Within PBEsol on HSE06 geometries, N on O's site next to Si on Al's site in α-Al2O3 [R-3c] (charge +1, spin 1/2, about C1 symmetry, nucleus: O with 1 Si at 1.77 Å and 3 Al at 1.91 to 2.09 Å, 2.7 Å from the atom with the most spin) is found to have an a_iso(¹⁷O) of -2.26 MHz, a ¹⁷O dipolar hyperfine coupling T (A∥ = a_iso + 2T) of -3.51 MHz, a nuclear quadrupole coupling constant of ¹⁷O of -3.64 MHz and a net unpaired spin inside the atomic Voronoi polyhedron of 0.019 electrons.

Within r2SCAN on HSE06 geometries, the In–Nb complex (In_Hf–Nb_Hf) in m-HfO2 (charge +1, spin 1/2, about C1 symmetry, nucleus: O with 2 Hf at 2.03 to 2.09 Å and 1 In at 2.09 Å, 2.81 Å from the atom with the most spin) (remark: in a test radical the isotropic part was over 25% off the all-electron value) is found to have an a_iso(¹⁷O) of -5.82 MHz and a ¹⁷O dipolar hyperfine coupling T (A∥ = a_iso + 2T) of -6.50 MHz.